DFT results

formula; space group; case; method; remark; surface energy [J/m2]
HfTe3; P21/m; (102) surface; r2SCAN+D4; perhaps lowered by a distortion; 0.2